Simulation summary

| formula | case | functional | remark | 2D density of Pb(film)···Pt(electrode) close contacts [per nm²] | smallest interatomic separation between film-side Pb and electrode-side Pt [Å] | average Pb–Pt contact length (Pb in the film, Pt in the electrode) [Å] |
|---|---|---|---|---|---|---|
| a shorted capacitor of tetragonal (P4mm) PbTiO3 (001) between Pt(001) electrodes | 17 cation planes thick, ending in PbO, fcc Pt strained to fit the film, abrupt single-domain model, with La in place of all the outermost cations at its top interface, polarized away from the top interface, at the interface that the polarization points toward | r2SCAN+rVV10 | not checked against measurements | 6.6 | 2.67 | 2.67 |